cubic Y2MgTe4 in Fd-3m by r2SCAN+rVV10 → bulk modulus 45 GPa
orthorhombic TaNb2Au in Cmmm by r2SCAN → bulk modulus 187 GPa
rhombohedral Ta2Mo2C3 in R-3m by r2SCAN → bulk modulus 298 GPa
rhombohedral NaTaN2 in R-3m by r2SCAN → bulk modulus 148 GPa
monoclinic Ba3FeNb2O9 in C2/m by r2SCAN+U → bulk modulus 144 GPa
tetragonal Ca7Sb3N2 in I4/mmm by PBEsol → bulk modulus 55 GPa
tetragonal LiSc2Pt2 in P4/mbm by r2SCAN → bulk modulus 102 GPa
monoclinic Li4GaCr3O8 in P2/m by r2SCAN+U → bulk modulus 139 GPa
Th2Zn17-type Sm2Fe15Al2 in R-3m by r2SCAN → bulk modulus 120 GPa
DyNi2Ga in Pmma by r2SCAN → bulk modulus 109 GPa
hexagonal ScNi5 in P6/mmm by r2SCAN → bulk modulus 177 GPa
hexagonal CePd2Ga3 in P6/mmm by r2SCAN → bulk modulus 112 GPa
rhombohedral Ti8C4N in R-3m by r2SCAN → bulk modulus 184 GPa
hexagonal Y3Pd2Au3 in P-62m by r2SCAN → bulk modulus 99 GPa
orthorhombic ScZr2N3 in Immm by r2SCAN → bulk modulus 248 GPa
AuSeO3 in P-1 by r2SCAN+rVV10 → bulk modulus 32 GPa